GGA-PBEsol gives Zr₂Hf₂MgSr₃Sb₈ (space group C2/m) an energy of mixing from Mg2HfZrSb4 and Sr2HfZrSb4 in the P2/m structure of 18.65 meV/atom.